Formula & Case & Theory & Remark & Result \\
\hline
free-standing HfO$_2$ slab (parent phase: tetragonal P42/nmc, orientation: (001), cation layers: 6) & indices for (a, b, c) = (3.6, 3.6, 5.2) Å, 1 NH$_3$(ads) per 25 Å² on each side & r2SCAN+rVV10 & not checked against measurements; the film left that phase as it relaxed, and what it became depends on the search & spacing between cation layers 1 and 2 (counted from the surface, mean of both faces) 2.634 Å; spacing between cation layers 2 and 3 (counted from the surface, mean of both faces) 2.651 Å; spacing between cation layers 3 and 4 (counted from the surface, mean of both faces) 2.650 Å \\
freestanding (101)-oriented ZrO$_2$ thin film 8 cation layers thick, cut from the ferroelectric orthorhombic Pca2_1 phase & polar axis [001], (1×2) surface cell of 74 Å² with 1 × (F⁻ adsorbed on the P+ surface, F substituted for O on the P− surface) & r2SCAN+rVV10 & not checked against measurements & spacing between cation layers 1 and 2 (counted from the polarization's positive face) 1.365 Å; spacing between cation layers 2 and 3 (counted from the polarization's positive face) 2.129 Å; spacing between cation layers 3 and 4 (counted from the polarization's positive face) 1.699 Å; spacing between cation layers 4 and 5 (counted from the polarization's positive face) 1.872 Å; spacing between cation layers 5 and 6 (counted from the polarization's positive face) 1.822 Å; spacing between cation layers 6 and 7 (counted from the polarization's positive face) 1.941 Å \\
freestanding (011)-oriented Hf$_{0.5}$Zr$_{0.5}$O$_2$ thin film 8 cation layers thick, cut from the ferroelectric orthorhombic Pca2_1 phase & polar axis c, Hf and Zr in alternate planes, at +3% biaxial strain, bare, faces named by its polarization as cut & r2SCAN+rVV10 & not checked against measurements; the film left that phase as it relaxed, and what it became depends on the search & spacing between cation layers 1 and 2 (counted from the polarization's positive face) 1.033 Å; spacing between cation layers 2 and 3 (counted from the polarization's positive face) 2.529 Å; spacing between cation layers 3 and 4 (counted from the polarization's positive face) 1.165 Å; spacing between cation layers 4 and 5 (counted from the polarization's positive face) 2.447 Å; spacing between cation layers 5 and 6 (counted from the polarization's positive face) 1.165 Å; spacing between cation layers 6 and 7 (counted from the polarization's positive face) 2.531 Å \\